OH-terminated Si(111) (one OH per surface Si atom), band of the O-H stretch of OH bonded to Si (9 modes per cell), cell area 1.2 nm² by DFT (PBEsol) (remark: not checked against measurements; an idealized termination) => infrared intensity per cell for polarization perpendicular to the surface 130 km/mol
α-cristobalite SiO2(101) with 4.9 single silanols per nm², band of the Si-O stretch of OH bonded to Hf and Si (mixed with the motion of the slab's own bonds; one mode per cell) at the reacting site after the step Hf-O-H* + SiH3(NiPr2) → Hf-O-SiH3* + HNiPr2 (earlier: HfCl4 binds at O-H and loses Cl as HCl, then H2O replaces the grafted group's Cl with OH, releasing HCl (three times)), 1.6 nm² cell by DFT (PBEsol) (remark: not checked against measurements; the product may have lower forms) => infrared intensity per cell for polarization perpendicular to the surface 56 km/mol
β-Si3N4(0001) functionalized with NH2 at 6.0/nm² and NH at 6.0/nm², band of the wag of CH2 bonded to C and Si (mixed with the rock of CH3 bonded to C; one mode per cell) at the reacting site after the step N-H* + Si(nPr)Cl3 → N-Si(nPr)Cl2* + HCl, cell area 1.5 nm² by rev-vdW-DF2 (remark: not checked against measurements; the product may have lower forms) => infrared intensity per cell for polarization perpendicular to the surface 0.3 km/mol